{"compound": "rhombohedral GaCrB2O6", "space_group": "R-3, #148", "method": "PBEsol+DMFT", "maximum long-time d-shell magnetic moment in the paramagnetic phase [Bohr magnetons]": 2.974, "highest instantaneous on-site magnetic moment of the d electrons [Bohr magnetons]": 3.101}
{"compound": "rhombohedral ordered ScSe0.5S0.5", "space_group": "R3m, #160", "method": "r²SCAN", "E_form [eV atom⁻¹]": -2.01}
{"compound": "Ag5Au3", "space_group": "Pmm2", "method": "r²SCAN", "E_form [eV atom⁻¹]": -0.04}
{"compound": "tetragonal AgCuMgI4", "space_group": "I-4, #82", "method": "r2SCAN+D3(BJ)", "remark": "doubtful: it includes the strain energy of another functional's geometry", "mixing enthalpy with respect to I-42m MgCu2I4 and I-42m MgAg2I4 [meV/atom]": -0.583}